Computed values

Crystal, System, Method, Remark, Result
clean Ru(0001) surface, "reaction HfCp(NMe2)3 → C11H22HfN3* + H* (by C-H scission; HfCp(NMe2)3 = (cyclopentadienyl)tris(dimethylamido)hafnium) at a full inhibitor layer of benzenethiol (bound by PhSH → C6H5S* + ½ H2; 1.9 per nm²), less one molecule per cell,, 1.57 nm² surface unit cell", optB88-vdW//r2SCAN+rVV10, "not checked against measurements; an unconfirmed saddle; the inhibitors move aside, over an unknown barrier", "saddle-point energy relative to the isolated reactants -0.99 eV; ΔE‡ (from the adsorbed state) 0.55 eV; shift of the transition-state energy by the inhibitor, inhibited less uninhibited surface, each at its best site 1.19 eV"
a-HfO2 (6.7 OH/nm²), "reaction O-H* + HfCl4 → O-HfCl3* + HCl at a full inhibitor layer of benzoic acid (bound by PhCOOH + OH* → C7H5O2* + H2O; 5.0 per nm²), in-plane cell area 1.19 nm², pressure of the gas 10 Pa", transition-state theory on r2SCAN+rVV10, "not checked against measurements; from a constrained structure, not a true saddle; one patch of a glass that a learned potential made; with estimated vibrations", "log10 of the forward prefactor in s⁻¹ at 250 °C, with the adsorbed state as the initial state 11.4; log10[k(250 °C)/s⁻¹] for the adsorbed precursor state reacting -25.1"
clean Cu(111) surface, "reaction Ru(EtCp)2 → C14H17Ru* + H* (by C-H scission; Ru(EtCp)2 = bis(ethylcyclopentadienyl)ruthenium) at a full inhibitor layer of (dimethylamino)dimethyl(octyl)silane (bound by SiMe2(nOct)(NMe2) → SiC12H28N* + ½ H2; 1.3 per nm²), in-plane cell area 1.48 nm², pressure of the gas 10 Pa", transition-state theory on r2SCAN+rVV10, "not checked against measurements; an unconfirmed saddle; assumes that the H is carried off; the inhibitors move aside, over an unknown barrier; with estimated vibrations", "log₁₀ of the net reaction rate per surface site (s⁻¹) at 150 °C, side reactions ignored -11.2; log₁₀ of the net reaction rate per surface site (s⁻¹) at 250 °C, side reactions ignored -9.1; log₁₀ of the net reaction rate per surface site (s⁻¹) at 350 °C, side reactions ignored -7.7"
pristine (100) surface of TiN, "reaction Ru(tmm)(CO)3 → Ru(tmm)(CO)2* + CO* (Ru(tmm)(CO)3 = tricarbonyl(trimethylenemethane)ruthenium) at a full inhibitor layer of dichlorodimethylsilane (bound by SiMe2Cl2 → SiC2H6Cl* + Cl*; 1.7 per nm²), less one molecule per cell,, in-plane cell area 1.78 nm², pressure of the gas 10 Pa", transition-state theory on r2SCAN+rVV10, "not checked against measurements; from a constrained structure, not a true saddle; its electronic state is in doubt; with estimated vibrations", "Arrhenius activation energy of the surface reaction starting from the adsorbed state at 250 °C 0.97 eV; log10 of the forward prefactor in s⁻¹ at 250 °C, with the adsorbed state as the initial state 13.1; log10[k(250 °C)/s⁻¹] for the adsorbed precursor state reacting 3.7; log10 of the forward rate per site in s⁻¹ at 250 °C, ignoring the reverse reaction -0.3"
"dehydrated a-SiO2 (1.4 free OH nm⁻², strained and exposed Si)", "reaction [C2H6N]* + Ru(tmm)(CO)3 → [C2H6N]Ru(tmm)(CO)2* + CO (Ru(tmm)(CO)3 = tricarbonyl(trimethylenemethane)ruthenium) at a full inhibitor layer of (dimethylamino)trimethylsilane (bound by SiMe3(NMe2) → SiC3H9* + C2H6N*; 0.7 per nm²), in-plane cell area 1.45 nm², pressure of the gas 10 Pa", transition-state theory on rev-vdW-DF2//r2SCAN+rVV10, not checked against measurements; an unconfirmed saddle; one patch of a glass that a learned potential made; the slab has a lower form; with estimated vibrations, log10[k(250 °C)/s⁻¹] for the adsorbed precursor state reacting -7.5
clean W(110) surface, "reaction C8H18O3P* + H2 → OctPO3H2 + H* at a full inhibitor layer of octylphosphonic acid (bound by OctPO3H2 → PC8H18O3* + ½ H2; 5.4 per nm²), in-plane cell area 1.48 nm², pressure of the gas 10 Pa", transition-state theory on r2SCAN+rVV10, this method missed its lab check on layers' densities and losses, log10 γ (γ = reaction probability per collision) at 250 °C -20.0